Calculated properties

Crystal  Symmetry  System  Theory  Remark  Result
Y2FeCo2 (013)  Immm  -  r²SCAN  -  electron work function 3.5 eV
Ca4MnS5  I-4  -  r²SCAN+rVV10  -  d_33,max 15.17 pC/N; highest longitudinal piezoelectric stress constant 0.40 C/m²; largest thin-film transverse piezoelectric coefficient e31,f 0.45 C/m²; hydrostatic piezoelectric charge coefficient 0.0 pC/N; maximum shear piezoelectric coefficient 28.1 pC/N
Pr6MoO12 (0001)  R-3  -  r²SCAN  -  surface formation energy 0.8 J/m²
PbSnTe2  R-3m  -  r²SCAN+rVV10  -  r2SCAN Boltzmann-transport lattice thermal conductivity κ_l along the best-conducting direction at 300 K 1.13 W m⁻¹ K⁻¹
AgPtO2  P2/m  -  HSE06  -  calculated direct band gap 2.18 eV; mass per unit volume 10.29 g/cm³
CuZn3InS5  P1  -  r²SCAN+rVV10  -  magnetic moment per atom 0.0 Bohr magnetons per atom
Ca4Mg3H14  P-62m  -  r²SCAN with independent particles and HSE06's gap, at long wavelengths  -  zero-frequency birefringence at the independent-particle level 0.054; n(0) (IPA) 1.94
Fe4Ti2O9  P1  -  r²SCAN+U  -  bulk modulus K 191 GPa
La2Cu2MgO6  I4/mmm  -  r²SCAN+U  -  maximum local magnetic moment 0.58 μB; volume magnetization μ_0M 0.00 T; energetic preference for ferromagnetism over the lowest-lying alternative ordering -188 meV per magnetic atom
SrMgPd  Pnma  -  r²SCAN  -  mean atomic volume 25 A^3/atom
Hf4ZrC4  P-1  -  r²SCAN  -  mass per unit volume 11.24 g/cm³; energy relative to competing phases 10 meV/atom; cohesive energy (E_coh) 7.84 eV per atom; density of states at the Fermi level 0.26 per eV per atom
La7GeP5  Cmcm  -  r²SCAN+rVV10  -  mean atomic volume 29 A^3/atom
Mg2Zr5O12  P-1  -  r²SCAN  -  formation energy -3.5 eV per atom
CaCdPb (10-10)  P-62m  -  r²SCAN  -  surface formation energy 0.8 J/m²
SrY2O2  I4/mmm  -  PBEsol  -  magnetic moment per atom 0.0 Bohr magnetons per atom
KNb6Se8  P-3  -  r²SCAN  -  mass per unit volume 6.51 g/cm³; energy relative to competing phases -2 meV/atom; cohesive energy (E_coh) 5.06 eV per atom; density of states at the Fermi level 0.15 per eV per atom
Ba2SnSi2O8  P4bm  -  r²SCAN+U  -  mass per unit volume 4.91 g/cm³
NaMnGe2O6  C2/c  -  r²SCAN  -  mass per unit volume 4.57 g/cm³; energy relative to competing phases 6 meV/atom; cohesive energy (E_coh) 4.85 eV per atom
CuPt-ordered InGaP2  -  -  DD-RSH-CAM with spin-orbit coupling  -  calculated DD-RSH-CAM E_g(min. direct) − E_g(fundamental) 0.00 eV
Y4MnS7  Cm  -  r²SCAN  -  rigidity modulus 37 GPa; Young's modulus 96 GPa
Mg2GeO4  Fd-3m  -  AMSET without the carriers' screening of phonons (r²SCAN's bands fitted to HSE06's, with spin-orbit coupling)  -  AMSET-calculated hole mobility μ_h at 300 K 13 cm² V⁻¹ s⁻¹; AMSET-calculated p-type power factor maximized over carrier concentration at 300 K 10.2 μW/(cm K²); thermoelectric power from AMSET for 10¹⁹ holes/cm³ at 300 K 492 μV/K; maximum p-type thermoelectric figure of merit at 300 K (assumed κ_L) 0.28; AMSET hole mobility along the second-best axis at 300 K 13 cm² V⁻¹ s⁻¹; hole POP scattering rate at 300 K (undoped crystal) 46.6 per ps
Ni2(TeO3)Cl2  P2_1/m  -  r²SCAN+U  -  rigidity modulus 26 GPa; Young's modulus 67 GPa
MnGa2 (100)  P4/mmm  -  r²SCAN  -  electron work function 4.2 eV
V7Ge  Pm-3  -  r²SCAN+rVV10  -  mass per unit volume 6.74 g/cm³; energy relative to competing phases -13 meV/atom; cohesive energy (E_coh) 5.02 eV per atom; density of states at the Fermi level 0.87 per eV per atom
Sc8ZrN6  R-3  -  r²SCAN  -  λ_ep⟨(ħω)²⟩ in r²SCAN, including any correction for spin–orbit coupling 501 meV²; logarithmically averaged phonon energy ħω_log 38.5 meV
Ba2GaGe  Amm2  -  r²SCAN  the magnetic order is undecided  maximum local magnetic moment 0.10 μB; volume magnetization μ_0M 0.05 T; absolute value of the spin polarization at E_F 20 %
Na3NbO4  C2/m  -  HSE06  -  magnetic moment per atom 0.0 Bohr magnetons per atom
Y5TeSe4  C2/m  wavelength: 633, thickness: 10  r²SCAN+rVV10  -  b* (yellowness/blueness) 44; C* (CIE L*C*h) 44; solar absorptance of a flat surface 36 %; visible light transmission (VLT) at 10 nm film thickness 72 %; width of the photon-energy interval showing hyperbolic behaviour 0.00 eV; variation of reflectance R with polarisation at 633 nm 5 points
Ti4NbGe3  P-31m  -  r²SCAN  -  bulk modulus K 145 GPa
Sr2Co(SeO3)3  P-1  -  r²SCAN+U  -  magnetic moment per atom 0.0 Bohr magnetons per atom
Al2CS  P-3m1  temperature: 900, bands: hse06, carriers: holes, doping: 19  strained cells' levels (r²SCAN, without spin-orbit coupling)  -  deformation potential constant for holes 2.3 eV
columbite CaNb2O6  -  -  PBEsol  -  calculated energy gap 3.8 eV